DFT results

r²SCAN run on Zr8Co2N in C2/m, no. 12 finished: volume = 18.9 Å³/atom
r²SCAN run on SrMn7O12 in Im-3, no. 204 finished: volume = 10.1 Å³/atom
r²SCAN run on Li2NiGe2 in I41/amd, no. 141 finished: volume = 14.2 Å³/atom
r²SCAN run on Gd3Ni8Sn4 in P63mc, no. 186 finished: volume = 16.9 Å³/atom
r²SCAN run on Hf3BN2 in Immm, no. 71 finished: volume = 12.3 Å³/atom
r²SCAN run on Ba3Sc2S6 in I4/mmm finished: volume = 27.8 Å³/atom
r²SCAN run on Zr2TiC3 in P-3m1, no. 164 finished: volume = 12.1 Å³/atom
r2SCAN+rVV10 run on CaB2C6 in Fmm2, no. 42 finished: volume = 11.3 Å³/atom